Compound	Case	Method	Remark	Result
the reaction CHCHCCHO* + O* → CHCHCCO* + OH* on Cu(111)	-	rev-vdW-DF2	not checked against measurements	reaction energy (each species adsorbed separately) -0.19 eV
amorphous HfO2 with 6.7 OH per nm²	reaction O-H* + InMe3 → O-InMe2* + CH4 (InMe3 = trimethylindium), 1.19 nm² cell	optB88-vdW//r2SCAN+rVV10	not checked against measurements; one patch of a glass that a learned potential made	reaction energy (from the separated reactants to the adsorbed products) -1.99 eV; reaction energy (from the separated reactants to the separated products) -1.85 eV; desorption energy of the gaseous product 0.14 eV
PtCl(CO)* dissociation to Pt(CO)* + Cl* on Si-terminated PtSi(011) (cell axes ordered b < a < c)	-	r2SCAN+rVV10//rev-vdW-DF2	this method puts whole depositions too far uphill	reaction energy (each species adsorbed separately) -0.78 eV
loss of one N atom from adsorbed NH2N to the Mo(111) surface, leaving NH2* and N*	-	optB88-vdW//rev-vdW-DF2	not checked against measurements	reaction energy (each species adsorbed separately) -2.08 eV
Rh(111) clean surface	reaction SiH2Cl2 → SiH2Cl* + Cl* (dissociative adsorption), surface cell area 0.99 nm²	RPBE//r2SCAN+rVV10	not checked against measurements; its electronic state is in doubt; other bonds change too; r2SCAN+rVV10's magnetism here may be an artefact	reaction energy (from the separated reactants to the product) -1.29 eV
CH2CH* -> C2H2* + H* on γ-TiAl(110) with Al termination	-	rev-vdW-DF2	not checked against measurements	reaction energy (each species adsorbed separately) -0.62 eV
amorphous SiO2 with 4.1 OH per nm²	reaction O-H* + Hf(MeCp)2Me2 → O-Hf(MeCp)2Me* + CH4 (Hf(MeCp)2Me2 = dimethylbis(methylcyclopentadienyl)hafnium) at a full inhibitor layer of acetic acid (bound by AcOH + OH* → C2H3O2* + H2O; 3.4 per nm²), 1.45 nm² cell	rev-vdW-DF2//r2SCAN+rVV10	not checked against measurements; a spectator ligand has slipped on or left its metal; one patch of a glass that a learned potential made; the slab has a lower form	reaction energy (from the separated reactants to the adsorbed products) 0.32 eV
reaction SiH3SiHSiH3* → SiH3SiH* + SiH3* on Mo/Si-terminated tetragonal MoSi2(110)	-	RPBE//rev-vdW-DF2	not checked against measurements; an adsorbate has partly split	reaction energy (each species adsorbed separately) 0.05 eV